Calculated properties

At the r2SCAN with semicore states level, an In atom (bonded to 5 O at 2.07 to 2.14 Å) in a-InGaZnO (In:Ga:Zn = 5:1:6) (pristine structure from quench run 5) (remark: such values missed their lab check, which had only other elements; a learned potential made the glass) shows a quadrupole coupling constant C_Q of ¹¹⁵In of 187 MHz.

At the RPBE on rescaled r2SCAN geometries level, mode I cleavage on (100) in orthorhombic PdSi (Pnma, no. 62) (MnP type, b < a < c, corrugated cleavage with the two halves interlocking by 0.03 Å, Pd-terminated on both sides) (remark: not checked against measurements) shows a relaxed cleavage energy (sum over both faces, 1×1 cell) of 2.52 J m⁻².

According to DFT-r2SCAN, a Zn atom (neighbours O at 1.96, 2.01 and 2.05 Å; H at 1.70 Å; nearest metal Zn at 2.90 Å; 1.7 Å from the defect) at an O vacancy holding two H (charge 0; as two H on metals; the missing O was bonded to 4 Zn; nearest metals Zn at 1.6 Å, Zn at 1.8 Å, Zn at 2.3 Å, Zn at 2.6 Å and Zn at 3.4 Å) in amorphous oxide of Ga and Zn in the atomic ratio 1:2 (remark: not checked against measurements; a learned potential made the glass; with the core hole its sign may differ) has a ΔEB(Zn 1s, initial state) with respect to the pristine-film Zn average of 0.61 eV and an initial-state chemical shift of the Zn 1s XPS binding energy from the same atom's defect-free value of 0.55 eV.

At the r2SCAN with half a core hole level, an O atom (neighbours Ga at 1.81 Å (which has 4 O), In at 2.09 Å (6 O), In at 2.14 Å (6 O)) in amorphous InGaZnO4 (cooled at 270 K/ps) (defect-free, quenched sample 6, 1 eV broadening, energy scale calibrated to ZnO's measured peak) (remark: not checked against measurements; a learned potential made the glass) shows a σ_peak (O K-edge absorption, 1st of 2 peaks) of 1.12 Mb and an O K-edge absorption cross section at the 2nd of 2 peaks of 0.99 Mb.

At the DFT-HSE06 level, N3≡Ga• + NH2 near the polar-face Si3N4/GaN interface (0.6 Å inside GaN from interface 1, Si3N4/GaN on the (0001) Ga face) (remark: one site in one model; shallow levels aren't counted; a lower structure may be missing; its depth differs with its charge) shows a charge state stable throughout the band gap of GaN of 0.00 e.

At the DD-RSH-CAM level, Cr(i) in ZrHfO4 (P21, no. 4) (atomically ordered alloy) (remark: a lower state may be missing; less sure for a partly filled d or f shell; this method missed its lab check) shows a (+4/+3) CTL above the VBM of 0.83 eV, a (+4/+3) CTL below the CBM of 5.89 eV, a (+3/+2) CTL above the VBM of 4.51 eV, a (+3/+2) CTL below the CBM of 2.21 eV, a (+2/+1) CTL above the VBM of 5.03 eV and a (+2/+1) CTL below the CBM of 1.69 eV.

According to PBEsol + non-self-consistent spin-orbit coupling on rescaled r2SCAN geometries, a freestanding 0.7-nm-thick (100)-oriented thin film of orthorhombic Ru2Si (Pnma, no. 62) (16 atomic layers, Ru termination top and bottom, bulk-truncated d12(Ru–Si) = 0.18 Å) (remark: functionals differ widely on its moments) has a Fermi-level DOS per atom of 1.01 states/(eV atom).

According to HSE06 on r2SCAN+rVV10 geometries, polar Pca2₁ Hf0.5Zr0.5O2 with cation-site Al and anion-site H fractions of 3.12% and 1.56% respectively (zero stress, single Zr16Hf15AlO63H SQS, homogeneous polarization switching via Pbcm, O ions crossing the cation planes) has a calculated VBM–CBM gap (at the transition state) of 5.6 eV.

According to rev-vdW-DF2//r2SCAN+rVV10, the etch step (*Si)2(*SiH)SiF + HF(g) → (*Si)(*SiH)SiF2 + *SiH (HF breaking the Si-Si back bond; doped with P; P in place of a subsurface Si, two bonds from the site) on hydrogen-passivated Si(100)-2×1 surface with one hydrogen atom on each dimer atom (1.18 nm² surface cell) (remark: not checked against measurements; a state is metallic, and so sensitive to the k-mesh; for very heavy doping, and the dopant's effect is uncertain by about 0.1 eV) has a ΔE_rxn from isolated reactants to product of -0.56 eV.

At the DFT-PBEsol level, S diffusion along the Σ5(210)[001] STGB in fcc Ir (remark: the same calculation in r2SCAN missed its lab check) shows an excess energy of S on a substitutional site over the most favorable S configuration there of 0.00 eV, a relative energy of the substitutional S–vacancy pair on Ir sites, referenced to the most stable S state there of 0.81 eV and an excess energy of interstitial or interstitialcy S over the most favorable S state there of 0.45 eV.

According to r2SCAN on HSE06 geometries, Ru(Zr) in monoclinic ZrO2 (charge -1, spin 1/2, about C1 symmetry, nucleus: Zr with 7 O at 2.05 to 2.27 Å, 3.17 Å from the atom with the most spin) has a net spin within the atom's Voronoi cell of 0.001 electrons.

At the DFT-r2SCAN level, Mn-substituted 4H-SiC (P63mc, dopant concentration 7.6×10²⁰ cm⁻³, 1.56% of Si positions) (r2SCAN cell dimensions of the dopant-free crystal, periodic neutral dopants, k site 4-fold coordinated by C, local point group 3m, spin-orbit effects excluded) (remark: not checked against measurements; another form is close in energy, and other methods may prefer it) shows a calculated doping-induced change in the separation of the host-like conduction and valence band edges of 0.023 eV.

At the r2SCAN ΔSCF on r2SCAN+rVV10 geometries level, an F atom (bonded to C, and to Al of the surface; F-C 1.50 Å, F-surface Al 1.95 Å) of intact adsorbed hexafluoroacetylacetone (enol) on clean AlN(10-10) surface (coverage = 1.08/nm2) (remark: its lab check passed, but had no case like this; at best metastable, as a reacted form is lower) shows a BE(F 1s) relative to E_vac of the surface prior to adsorption (single-line experimental calibration) of 692.82 eV.

At the DFT-PBEsol level, polar orthorhombic (Pca21) Hf0.5Zr0.5O2 with Ba on 3.12% of the cation sites and Ta on 6.25% of the cation sites (stress-free, one quasi-random Zr15Hf14Ta2BaO64 cell, single domain, axis 1 the long one and 3 along the polarization as counted from fluorite) (remark: not checked against measurements) shows a piezoelectric constant e33 of -1.49 C/m², a piezoelectric constant e31 of -1.80 C/m², a piezoelectric constant e32 of -1.63 C/m², a piezoelectric constant e15 of -0.21 C/m² and a piezoelectric constant e24 of 0.83 C/m².

According to HSE06 on r2SCAN+rVV10 geometries, antipolar Hf0.5Zr0.5O2, orthorhombic, SG 61 (Pbca) (epitaxially strained to the (011) plane of the polar phase at +1% biaxial strain, in its own lowest-energy orientation, single Hf16Zr16O64 SQS) (remark: not checked against measurements) has a calculated VBM–CBM gap of 5.6 eV.

At the LC-ωPBE-D3(BJ)/SMD//B3LYP-D4 level, the aqueous oxidation of the Si-H bond of Si(OSiH3)3-H (a cluster model of silicon's native oxide) by Cl2 (microsolvated by 3 additional waters, 1 mol/L etchant, concerted oxidation) (remark: this method missed its lab check) shows an activation free energy at 25 °C (largest rise from the reactants or any earlier minimum) of 47.6 kJ mol⁻¹ and a common logarithm of the transition-state theory (TST) rate per bond per second in 1 molar etchant at 25 °C of 4.5.

At the DFT-HSE06 level, Ir(Ti) in tetragonal TiSrO3 (defect charge 0, electron spin 1/2, point symmetry ~C1) (remark: some of the distortion may be the host's own) shows a N↑ − N↓ summed over all Ir atoms of 0.65 electrons, a N↑ − N↓ summed over all O atoms of 0.35 electrons, a N↑ − N↓ summed over all Sr atoms of 0.00 electrons and a N↑ − N↓ summed over all Ti atoms of 0.00 electrons.

At the r2SCAN+rVV10//rev-vdW-DF2 level, Al(CH3)ClI on η2-CuAl(001), Al/Cu termination, axes chosen so that b < c < a (remark: the same calculation in rev-vdW-DF2 missed its lab check on binding energies) shows a Gibbs free energy change on adsorption (harmonic) at 200 °C and 10 Pa of -0.92 eV, a Gibbs free energy change on adsorption (harmonic) at 300 °C and 10 Pa of -0.64 eV and a Gibbs free energy change on adsorption (harmonic) at 400 °C and 10 Pa of -0.37 eV.

According to DFT-HSE06, Ir(Ti) in rutile TiO2 (charge +1, spin 1, about D2h symmetry, nucleus: Ti with 6 O at 1.88 to 2.05 Å, 3.61 Å from the atom with the most spin, mean of 4 alike) (remark: not checked against measurements) has a ⁴⁷Ti QCC of -19.0 MHz and an EFG asymmetry parameter η of 0.13.

At the r2SCAN + harmonic transition-state theory level, an O dangling bond backed by one Si near the interface of SiO2 on Si0.5Ge0.5(001) with the in-plane lattice constant of Si (5.3 Å into the amorphous SiO2 from interface 1, total charge 0, reaction: O-H + H′2 → O-H′ + HH′) (remark: one path at one site in one model; the reactants have a lower arrangement; only H's modes are counted; no tunnelling; the same calculation in HSE06 missed its lab check) shows a KIE (kH/kD) of the forward reaction at 125 °C of 3.2 and a KIE (kH/kD) of the forward reaction at 400 °C of 2.6.

At the level of a mean-field microkinetic model on rev-vdW-DF2 (worse than guessing on published processes), thermal ALD of MoSi2 films on a (10-11)-oriented, Si-terminated hexagonal MoSi2 substrate by successive exposures to Mo(CO)6 and SiH3Cl (doses: 10 Pa for 2 s then 100 Pa for 10 s, with 5 s purges) (remark: this model missed its lab check; the model has no sink for the precursor's carbon, so any that stays limits growth; no growth of MoSi2; that may be false, as this functional puts deposition too far uphill) shows a net growth per cycle (GPC) of Mo at 100 °C of 0.00 atoms/nm², a net growth per cycle (GPC) of Si at 100 °C of 0.00 atoms/nm², a net growth per cycle (GPC) of Mo at 200 °C of 0.00 atoms/nm², a net growth per cycle (GPC) of Si at 200 °C of 0.00 atoms/nm², a net growth per cycle (GPC) of Mo at 300 °C of 0.00 atoms/nm² and a net growth per cycle (GPC) of Si at 300 °C of 0.00 atoms/nm².

At the PBEsol on HSE06 geometries level, Mn(Al) in alpha-Al2O3 (charge -1, spin 5/2, about C3 symmetry, nucleus: Mn with 6 O at 1.99 to 2.21 Å, part of the defect and with the most spin) shows a net spin within the atom's Voronoi cell of 4.439 electrons.

According to DFT-r2SCAN, lanthanum- and scandium-doped Pca2_1 ZrO2 with the two dopants on 3.12% and 3.12% of the cation sites respectively and 1.56% of the O sites vacant for charge compensation (cell and ions relaxed to zero stress, single Zr30LaScO63 SQS cell, single-domain state, 1 along the long axis, 3 along P measured from the fluorite phase) (remark: not checked against measurements) has a piezoelectric constant e33 of -1.45 C/m², a piezoelectric constant e31 of -1.77 C/m², a piezoelectric constant e32 of -1.99 C/m², a piezoelectric constant e15 of -0.30 C/m² and a piezoelectric constant e24 of 0.65 C/m².

According to r2SCAN+rVV10, the reaction Ga(acac)2* + F* → Ga vacancy + GaF(acac)2(g) at a top Ga atom (originally bonded to 6 F) on GaF3(01-12) (6-fold coordinated site) (2.01 nm² surface cell) (remark: not checked against measurements; a state may be metastable) has an etch product desorption energy of 5.24 eV.